Calculated properties

Q: What does rev-vdW-DF2 give for the reaction H2* → 2 H* on Ru(0001) precovered with 1.3 (Cp) per nm² (1.59 nm² cell) (remark: this method missed its lab check on clean surfaces' barriers; the clean surface's cell may differ in width)?
A: The transition-state destabilization relative to the clean surface, both energies referenced to the gas (positive = less stable) is 0.02 eV.

Q: What does optB88-vdW//rev-vdW-DF2 give for the reaction Mo((CH3)3CN)2(N(CH3)2)2* → Mo(CH3C(CH2)(CH3)N)((CH3)3CN)(N(CH3)2)2* + H* on Mo(110) precovered with 14.3 Zn per nm² (simulation cell of 1.75 nm² in the surface plane) (remark: the same calculation in rev-vdW-DF2 missed its lab check on clean surfaces' barriers; it binds differently on the clean surface)?
A: The transition-state destabilization relative to the clean surface, both energies referenced to the gas (positive = less stable) is 4.32 eV.